Computed values

formula & space group & theory & calculated fundamental gap including spin–orbit effects [eV] \\
\hline
ScHf₂Ru₃ intermetallic & P-3m1 & r²SCAN & 0.00 \\
Ba₃SrSb₃ (barium strontium antimonide) & P2₁3 & r2SCAN+rVV10 & 0.00 \\
AuIrTe₄ (gold iridium telluride) & P2/m & HSE & 0.00 \\
La₂VIr₄Si₃ (lanthanum vanadium iridium silicide) & P-4m2 & r²SCAN & 0.00 \\